Q: What does r²SCAN + SOC give for hexagonal YMnC$_2$ in P6$_3$/mmc, No. 194?
A: The manganese orbital moment m$_{orb}$ for S ∥ c is 0.000 μ_B, the carbon orbital moment m$_{orb}$ for S ∥ c is -0.002 μ_B, the orbital contribution to the Mn magnetic moment with spins oriented along the a axis is 0.006 μ_B and the orbital contribution to the C magnetic moment with spins oriented along the a axis is -0.001 μ_B.

Q: What does r²SCAN give for CaCoZnP in P4/nmm?
A: The Curie temperature is 117 K, the spin stiffness D is 576 meV Å² and the exchange stiffness constant A$_{ex}$ is 1.5 pJ/m.

Task: estimate the r²SCAN+rVV10 result for F-43m GaN(111)A on P63/mmc WS2(0001).
Answer: separation work 0.66 J m-2, d$_{min}$ (film–substrate) 2.65 angstrom and interface dipole barrier -0.32 eV

Task: estimate the r²SCAN + SOC result for cubic MoMn$_2$ in Fd$\bar{3}$m, No. 227.
Answer: orbital contribution to the Mn magnetic moment with spins oriented along the a axis 0.008 μ_B and Mn orbital magnetic moment (spin quantization axis along b) 0.011 μ_B

Task: estimate the HSE06 + SOC result for electrons in orthorhombic BaAl$_2$Se$_4$ in Cccm, No. 66.
Answer: (S²σ/τ)_max at T = 300 K 9.0 ×10¹⁰ W/(m K² s), (S²σ/τ)_max at T = 600 K 23 ×10¹⁰ W/(m K² s) and (S²σ/τ)_max at T = 900 K 33 ×10¹⁰ W/(m K² s)

Task: estimate the HSE06 + SOC result for holes in tetragonal ordered CdSn$_{0.5}$Si$_{0.5}$As$_2$ in I$\bar{4}$2m, No. 121.
Answer: absolute Seebeck coefficient S(T = 900 K) at doping level N = 1e+18 cm⁻³ -86 μV K⁻¹, absolute Seebeck coefficient S(T = 900 K) at doping level N = 1e+19 cm⁻³ 39 μV K⁻¹, absolute Seebeck coefficient S(T = 900 K) at doping level N = 1e+20 cm⁻³ 260 μV K⁻¹ and absolute Seebeck coefficient S(T = 900 K) at doping level N = 1e+21 cm⁻³ 126 μV K⁻¹

Task: estimate the r²SCAN with HSE06 band edges result for a $\mathrm{Ti_{i}}$ center in sphalerite ZnSe (remark: further charges may be stable).
Answer: transition level (4+/3+) above E$_v$ 0.16 eV, transition level (4+/3+) below E$_c$ 2.25 eV, triple donor level (3+/2+) above E$_v$ 0.24 eV and triple donor level (3+/2+) below E$_c$ 2.18 eV

Q: What does HSE give for a $\mathrm{Cl_{i}}$ center in a-Sn$_{0.3333}$O$_{0.6667}$ (averaged over sites) (remark: this method missed its lab check; a learned potential made the glass)?
A: The vertical defect level above E$_v$, charge state 0 to +1 is 0.04 eV.